Computed values

## trigonal W2C (P-31m, #162)
MACE-MPA-0 (machine-learned potential) results
E_f: -0.08 eV atom⁻¹
experiment: W2C (P-3m1): formation enthalpy = -26.4 kJ/mol (298 K)

## monoclinic ZnCdHg4Se2Te4 (C2, #5)
BEEF-vdW results
remark: doubtful: it includes the strain energy of another functional's geometry
E_f: -0.14 eV atom⁻¹